First-principles data

Within r2SCAN+rVV10, C15H10N2O2S (Cc) is found to have a N 2p PDOS per atom integrated over occupied states of 3.6, a centre of gravity of the occupied N 2p states with respect to the top of the valence band of -4.71 eV, a S 3p PDOS per atom integrated over occupied states of 3.8 and a centre of gravity of the occupied S 3p states with respect to the top of the valence band of -3.40 eV.